Task: estimate the DD-PBE0 on r²SCAN+rVV10 geometries result for lanthanum- and phosphorus-doped TiO2 anatase (1 La and 1 P in place of titanium in 8 formula units) (lowest arrangement found, stress-free, space group P1) (remark: not checked against measurements; the anatase cell is probably only metastable; the anatase cell is partly reconstructed).
Answer: computed band-gap energy 4.16 eV

Q: What does DFT-HSE06 give for a W dopant on an In site in zincblende InP?
A: The nearest-neighbour W–P distance, charge state 0 is 2.37 Å and the tungsten displacement from the lattice site in the 0 charge state is 0.02 Å.

Q: What does RPBE//rev-vdW-DF2 give for the reaction Ru(acac)2(CO)2* → Ru(CH3C(O)CHC(CH2)O)(acac)(CO)2* + H* on Ru(0001) precovered with 12.6 Si per nm² (1.59 nm² cell, acac: acetylacetonate) (remark: the layer has a lower arrangement that the search missed; the barrier may be far too high, as the path may not begin at the reactant's lowest pose; the surface itself rearranges; the layer rearranges into a lower form than its reference; the search may have missed a lower arrangement of the layer; only an estimate, as no saddle converged)?
A: The TS energy vs. gas-phase reactant is 2.20 eV.

Q: What does TASK give for Cu3Au-type VIr3 (remark: not checked against measurements)?
A: The ballistic-limit conductance per cross-sectional area, current crossing the (001) plane is 0.717 ×10¹⁵ S/m², the ballistic-limit conductance per cross-sectional area, current crossing the (110) plane is 0.691 ×10¹⁵ S/m², the ballistic-limit conductance per cross-sectional area, current crossing the (111) plane is 0.707 ×10¹⁵ S/m² and the mean ballistic G/A, averaged over all planes is 0.702 ×10¹⁵ S/m².

Task: estimate the rev-vdW-DF2 result for MoI4 (Cmc2_1, orthorhombic) (remark: not checked against measurements; open d shells are described poorly without a U).
Answer: harmonic-phonon reaction enthalpy for formation from solid Mo and I2 gas (298 K, 1 bar) -0.466 eV/atom

Task: estimate the PBEsol ΔSCF on r²SCAN+rVV10 geometries result for a C atom (bonded to 3 H and Si; one of 2 alike) of intact adsorbed SiMe2(NMe2)2 on bare W(110) slab (coverage 0.88 per nm²) (remark: not checked against measurements; at best metastable, as a reacted form is lower).
Answer: ΔBE(C 1s) vs. C bonded to 3 H and Si in Me2Si(NMe2)2(g) after adding Φ of the adsorbate-free surface -0.11 eV

Q: What does r²SCAN ΔSCF on r²SCAN+rVV10 geometries give for an F atom (bonded to Si of the surface; accepting an H bond from F) of reacted NF3 (split into N2 (with N from the slab, with no bond to the surface), 2 × F (on Si) and HF (with H from the slab, with no bond to the surface)) on amorphous Si3N4 with 4.3 NH2 and 4.3 NH per nm² (coverage 0.86 per nm²) (remark: its lab check passed, but had no case like this; one small patch, and a learned potential made the glass; the surface is metastable, as it has a lower form; other products may be lower)?
A: The F 1s core-level binding energy (CLBE, from the surface's pre-adsorption vacuum level, aligned to one measured peak) is 689.11 eV.

Task: estimate the HISS result for oxygen vacancy near the a-ZrO2/a-SiO2 interface (1.2 Å into the amorphous ZrO2 from interface 1, total charge +1, reaction: H in the O vacancy → the vacancy + H on a nearby anion) (remark: one path at one site in one model; an end point may not be fully relaxed; more than one step, with one saddle converged; the products have a lower arrangement; not checked against measurements).
Answer: reverse energy barrier 0.33 eV

Q: What does r²SCAN + T-matrix and Boltzmann transport give for an As dopant on a B site in c-BN (charge +1, 1 unpaired electron, no free-carrier scattering) (remark: this method missed its lab check on dopants that give free carriers; the defect's scattering is probably a little low; leaves out scattering by the defect's spin or reorientation)?
A: The κL at 300 K with 1 × 10¹⁷ defects/cm³ is 810 W/mK, the kL (300 K, defect conc. 1e18 cm⁻³) is 777 W/mK, the kL (300 K, defect conc. 1e19 cm⁻³) is 621 W/mK, the lattice thermal conductivity at 300 K for a defect concentration of 1 × 10²⁰ cm⁻³ is 303 W/mK and the κ_lat(300 K) at a defect concentration of 1×10²¹ cm⁻³ is 93.6 W/mK.

Task: estimate the harmonic transition-state theory on RPBE//rev-vdW-DF2 result for the dissociation of adsorbed NbF into adsorbed Nb and F on Si-terminated NbSi2(10-12) (remark: the saddle has no imaginary mode on a rigid slab; an earlier saddle may be higher).
Answer: log10 of the rate constant of the forward reaction in s⁻¹ at 200 °C 0.8, log10 of the rate constant of the forward reaction in s⁻¹ at 300 °C 2.9 and log10 of the rate constant of the forward reaction in s⁻¹ at 400 °C 4.4

Q: What does optB88-vdW//rev-vdW-DF2 give for the reaction Ir(MeCp)(cod)(g) + 9/2 CH3OH(g) → Ir(s) + 7 C2H4(g) + 9/2 HCHO(g) (cod: 1,5-cyclooctadiene) (remark: this method missed its lab check, putting depositions too far uphill)?
A: The electronic contribution to the reaction energy is 6.44 eV, the reaction free energy ΔG(T = 200 °C, pi = 1 bar for each gas) is 0.69 eV, the reaction free energy ΔG(T = 300 °C, pi = 1 bar for each gas) is -0.33 eV and the reaction free energy ΔG(T = 400 °C, pi = 1 bar for each gas) is -1.34 eV.

Q: What does ωB97X-D3(BJ) give for gaseous Mg(NH2)2⁺ (doublet, cation of: diamidomagnesium)?
A: The Mg Hirshfeld charge is 0.91 e, the minimum q_Hirshfeld among the NH₂ ligands is -0.25 e, the highest net Hirshfeld charge of any amide (NH2) ligand is 0.34 e, the Mg Hirshfeld spin population is 0.03, the lowest spin population (Hirshfeld) on an individual amido ligand is 0.02 and the maximum integrated Hirshfeld spin density on one amido group is 0.95.

Q: What does ωB97M-V//ωB97X-D3(BJ) give for the gas-phase dissociation GaMe2(OEt)⁺ → GaMe2⁺ + OEt (remark: not checked against measurements; a structure keeps a stray imaginary mode)?
A: The D(0 K) is 1.23 eV.

Task: estimate the unimolecular rate theory on ωB97M(2)//PBE0-D3(BJ) result for gaseous Al(C2H5)2Br (10 Pa in 100 Pa of N2) (remark: the same calculation in ωB97M-V missed its lab check on main-group rates).
Answer: log10(k_tot/s⁻¹) for one-step unimolecular decomposition at 100 °C -7.7, log10(k_tot/s⁻¹) for one-step unimolecular decomposition at 200 °C -3.3, log10(k_tot/s⁻¹) for one-step unimolecular decomposition at 300 °C -0.5, log10(k_tot/s⁻¹) for one-step unimolecular decomposition at 400 °C 1.6 and decomposition temperature at a total one-step unimolecular rate of 0.01 s⁻¹ 240 °C

Task: estimate the r²SCAN with HSE06 band edges result for a Ru dopant on a Pb site in tetragonal PbTiO3 (remark: a further charge may be stable).
Answer: highest thermodynamically stable charge state 4 e and minimum stable charge state -2 e

Q: What does r²SCAN+rVV10 give for the reaction Hthd → C11H19O2* + H* (by C-H scission; Hthd = 2,2,6,6-tetramethyl-3,5-heptanedione (enol)) on bare Mo(110) (1.54 nm² cell)?
A: The dTS(C–H) of the bond cleaved in the reaction is 1.55 Å and the lower bound on the imaginary frequency of the transition state is 1104 cm⁻¹.

Task: estimate the r²SCAN+rVV10 result for a RhAl(110)/Pca2_1-ZrO2(001)/RhAl(110) heterostructure under short-circuit boundary conditions (8 cation planes thick, CsCl-type RhAl strained to fit the film, abrupt single-domain model, polarization counted from cubic fluorite, at the interface that the polarization points toward) (remark: not checked against measurements; the film reconstructed here).
Answer: distance between the film's outermost cation plane and the first electrode plane 2.55 Å, Δz_buckling (first electrode layer) 0.44 Å, QTAIM charge per unit area on the closer half of the electrode -0.56 e/nm², mean QTAIM charge of the outermost O atoms in the film -1.35 e and maximum vertical offset Δz of the film's O from its outermost cations (positive toward the electrode) 0.72 Å

Task: estimate the rev-vdW-DF2 result for the reaction Ru(tmm)(CO)3(g) + 1/2 Si2H6(g) → RuSi(s) + 2 C2H4(g) + 3 CO(g) + 1/2 H2(g) (tmm: trimethylenemethane) (remark: this method missed its lab check, putting depositions too far uphill).
Answer: electronic contribution to the reaction energy 1.25 eV, reaction free energy ΔG(T = 200 °C, pi = 1 bar for each gas) -1.63 eV, reaction free energy ΔG(T = 300 °C, pi = 1 bar for each gas) -2.21 eV and reaction free energy ΔG(T = 400 °C, pi = 1 bar for each gas) -2.77 eV

Task: estimate the scalar-relativistic r²SCAN result for an isolated neutral Ar–Rb atom pair (lowest electronic state found, spin-unrestricted).
Answer: expectation value of the S² operator with the atoms 3 Å apart 0.75, expectation value of the S² operator with the atoms 3.25 Å apart 0.75 and expectation value of the S² operator with the atoms 3.5 Å apart 0.75

Q: What does DFT-r2SCAN give for an O atom (bonded to 2 Ga and 2 Zn; 2.96 Å from the defect) at an O vacancy holding one H (charge +1; as H on metal; the missing O was bonded to 2 Ga and 2 Zn; nearest metals Ga at 1.7 Å, Zn at 2.5 Å, Zn at 2.7 Å, Zn at 3.4 Å and Ga at 3.6 Å) in amorphous Ga-Zn-O with Ga:Zn = 1:2 (remark: such values missed their lab check; a learned potential made the glass; includes a lasting rearrangement of the glass)?
A: The NQCC C_Q for ¹⁷O is -2.96 MHz and the ηQ is 0.89.

Q: What does HSE06 (partly with r²SCAN force constants) + T-matrix and Boltzmann transport give for a Ga dopant on an Al site in α-Al2O3 (charge -2, Ga relaxed off the site, no free-carrier scattering, 1e20 defects/cm³) (remark: the same calculation in r2SCAN missed its lab check on dopants that give free carriers; the defect's scattering is probably a little low; may not be converged in the phonon mesh)?
A: The lattice thermal conductivity perpendicular to the c axis at 300 K is 25.4 W/mK and the c-axis lattice thermal conductivity κL at 300 K is 26.0 W/mK.

Task: estimate the DFT-r2SCAN result for a Zn atom (neighbours O at 1.92, 1.92, 2.09 and 2.32 Å; nearest metal Zn at 2.83 Å; 2.21 Å from the defect) at an O vacancy (charge +1; the missing O was bonded to 1 In, 1 Ga and 2 Zn; nearest metals Ga at 1.9 Å, Zn at 2.2 Å, Zn at 2.3 Å, In at 2.4 Å and Zn at 3.3 Å) in amorphous InGaZnO4 (remark: a learned potential made the glass; it may ionize in a larger cell; this form is never the stable one in HSE06).
Answer: s-like net spin within the atom's PAW radius 0.007 electrons, p-electron spin moment of the atom within its PAW sphere 0.012 electrons and d-projected spin population within the atomic PAW sphere 0.014 electrons

Q: What does r²SCAN ΔSCF on HSE06 geometries give for an O atom (bonded to 4 Y at 2.26 to 2.38 Å; 5.4 Å into the amorphous Y2O3 from the interface) in a stack of amorphous Y2O3/amorphous SiO2 heterostructure (remark: atoms' shifts narrowly missed their lab check; one small model of the interface)?
A: The core-level shift (CLS) of O 1s from its mean binding energy at interior sites of the amorphous Y2O3 is 0.07 eV.

Task: estimate the ωB97X-D3(BJ) result for gaseous SbH2(OEt) (name: ethoxodihydridoantimony).
Answer: Sb–H distance (center to ligand) 1.714 Å, R_Sb–O 1.953 Å, angle H-Sb-H 90 ° and H–Sb–O angle 96 °